Simulation summary

formula	system	theory	remark	energy of the transition state less that on the clean surface, both relative to the gas [eV]
reaction Ru(C6H6)(chd)* → Ru(C6H6)* + chd* on Ru(0001) precovered with 1.3 chd per nm²	1.59 nm² cell, chd: 1,3-cyclohexadiene	rev-vdW-DF2	this method missed its lab check on clean surfaces' barriers; the search may have missed a lower arrangement of the layer; the clean surface's value is doubtful; only an estimate, as no saddle converged; it binds differently on the clean surface	2.52
reaction MoF5* + BH2* → MoF4* + BH2F* on Mo(110) precovered with 23.2 B per nm²	supercell area of 1.12 nm²	RPBE//rev-vdW-DF2	the clean surface's value is doubtful; the barrier may be too low, as DFT didn't follow the whole path; only an estimate, as no saddle converged; further bonds break past the saddle	2.52
reaction Rh(acac)(cod)* → Rh(cyclo[CH2CH2CHCHCH2CHCHCH])(acac)* + H* on Rh(111) precovered with 5.7 NH per nm²	1.57 nm² cell, acac: acetylacetonate, cod: 1,5-cyclooctadiene	rev-vdW-DF2	this method missed its lab check on clean surfaces' barriers; it binds differently on the clean surface	2.25